We ran rev-vdW-DF2 on tetragonal Ir2 V1 Zn1 (110) (P4/mmm) (7.9 Å slab) and found that its D(E) averaged from about 0.2 eV below to about 0.2 eV above E_F is 0.820 states/eV per atom.